Calculated properties

Compound; System; Functional; Remark; Energy relative to the bulk α (corundum, R-3c) phase and free H2O at 0 K [meV per cation]; Energy of the crystal that it was cut from relative to the bulk α (corundum, R-3c) phase [meV per cation]
isolated Al2O3(100) slab of 6 cation layers built from the θ phase (C2/m); indexed using lattice parameters 11.8, 2.9 and 5.6 Å, 2×1 simulation cell, 2 H2O per 33 Å² added to each of the two surfaces; r2SCAN on r2SCAN+rVV10 geometries; not checked against measurements; 62.3; 54.6